DFT results

trigonal Pb2CdBr6 (space group P-31m, #162) | r²SCAN+rVV10 | enthalpy of formation -1.2 eV/atom
trigonal SnCl2O3S2 (space group P3121, #152) | rev-vdW-DF2 | enthalpy of formation -0.9 eV/atom
SnBiS (space group C2/m) | HSE06 (remark: doubtful: it includes the strain energy of another functional's geometry) | enthalpy of formation -0.1 eV/atom
triclinic InC4O2F2 (space group P-1, #2) | rMS-RPBEl (remark: doubtful: it includes the strain energy of another functional's geometry) | enthalpy of formation -0.7 eV/atom
monoclinic Nb2MnSe4 (space group C2/m, #12), spins ferromagnetic | AM05 (remark: doubtful: it includes the strain energy of another functional's geometry) | enthalpy of formation -0.7 eV/atom
rhombohedral Nb2Mo3 (space group R-3m, #166) | MACE-MPA-0 (machine-learned potential) | enthalpy of formation -0.1 eV/atom
orthorhombic Sr2Pd3Ag4 (space group Fmmm, #69) | MACE-MPA-0 (machine-learned potential) | enthalpy of formation -0.4 eV/atom
CsPH (space group P1) | PBEsol | enthalpy of formation -0.4 eV/atom
tetragonal Pd4Ge (space group P4/nbm, #125) | PBEsol+SOC | enthalpy of formation -0.3 eV/atom
monoclinic ordered HgSe0.5Te0.5 (space group C2, #5) | r²SCAN | enthalpy of formation -0.2 eV/atom
orthorhombic NbWTi2O8 (space group C222, #21) | LDA (remark: doubtful: it includes the strain energy of another functional's geometry) | enthalpy of formation -2.9 eV/atom
cubic Ta3Sb (space group Pm-3n, #223) | LAK | enthalpy of formation -0.1 eV/atom
orthorhombic Nb2In (space group Cmcm, #63) | HSE06 | enthalpy of formation -0.1 eV/atom
trigonal ZrTa5C4 (space group P3m1, #156) | r²SCAN | enthalpy of formation -0.5 eV/atom
rhombohedral HgZnSSe (space group R3m, #160) | PET-MAD-S 1.6 (machine-learned potential) | enthalpy of formation -0.6 eV/atom
orthorhombic Sr2SnO4 (space group Fddd, #70) | AM05 (remark: doubtful: it includes the strain energy of another functional's geometry) | enthalpy of formation -2.3 eV/atom